## C9H6N2OS2 in P-1, No. 2
r2SCAN+rVV10 results
hole mass (at 10° from a): 4.8 m_e
hole mass (at 18° from the normal to the ab plane): 7.7 m_e
hole mass (at 15° from b): 16 m_e

## Ca2Mg2As3 (calcium magnesium arsenide) in C2/m, No. 12
r²SCAN results
hole mass (along b): 0.22 m_e
hole mass (at 2° from c): 1.1 m_e
hole mass (at 2° from the normal to the bc plane): 3.0 m_e

## RaSr2P2 (radium strontium phosphide) in P-3m1, No. 164
r2SCAN+rVV10 results
hole mass (in the ab plane): 1.2 m_e
hole mass (along c): 2.3 m_e

## La5Y11O24 in P1
r²SCAN results
hole mass (at 18° from c): 3.4 m_e
hole mass (at 15° from a): 5.8 m_e
hole mass (at 15° from the normal to the ac plane): 11 m_e

## Cs2OsS4 in P21/m
r2SCAN+rVV10 results
hole mass (at 10° from the normal to the ab plane): 7.5 m_e
hole mass (along b): 18 m_e
hole mass (at 10° from a): 22 m_e

## Ag2MgSnTe4 (silver magnesium tin telluride) in I-42m, No. 121
r2SCAN+rVV10 results
hole mass (in the ab plane): 0.48 m_e
hole mass (along c): 0.61 m_e

## KH2Cl3 in C2/c, No. 15
r²SCAN results
hole mass (along a): 1.5 m_e
hole mass (along b): 3.0 m_e
hole mass (normal to the ab plane): 43 m_e

## NbO2 (niobium oxide) in P21/c, No. 14
r²SCAN results
hole mass (at 28° from the normal to the ab plane): 1.1 m_e
hole mass (at 28° from a): 4.6 m_e
hole mass (along b): 5.5 m_e

## AlCsP2TeS6 in C2, No. 5
r2SCAN+rVV10 results
hole mass (along b): 0.38 m_e
hole mass (along a): 2.8 m_e
hole mass (normal to the ab plane): 25 m_e

## BaYMnO4 in Pnma
r2SCAN+U results
hole mass (along b): 0.83 m_e

## Tl2U2Se5 (thallium uranium selenide) in Cmce, No. 64
r2SCAN+rVV10 results
hole mass (along c): 3.2 m_e
hole mass (along a): 3.7 m_e
hole mass (along b): 4.0 m_e

## Na4PuO4(OH)3·2H2O in P-1, No. 2
r²SCAN results
hole mass (at 14° from b): 26 m_e
hole mass (at 18° from [1−1−1]): 49 m_e